Computed values

According to LDA, a 5-layer stack of H-MoTe2 in AbA BcB CaC AbA CaC stacking (stacking listed bottom to top, anions in uppercase) (remark: not checked against measurements) has a valence-band maximum (VBM) vs. vacuum above the slab of -4.970 eV and a conduction band minimum relative to the top vacuum level of -4.254 eV.

At the PBEsol on HSE06 geometries level, Hf on Ga's site next to Mg on Ga's site in β-Ga2O3 (C2/m) (charge +1, spin 1/2, on the Ga site with 6 O at a mean 2.00 Å and the Ga site with 6 O at a mean 2.00 Å, about C1 symmetry, nucleus: Mg with 6 O at 1.98 to 2.12 Å, part of the defect, 2.12 Å from the atom with the most spin) (remark: the isotropic part lacks core polarization) shows a ²⁵Mg isotropic hyperfine coupling constant of 1.88 MHz and an anisotropic ²⁵Mg hyperfine coupling constant b (A∥ = a + 2b) of -0.15 MHz.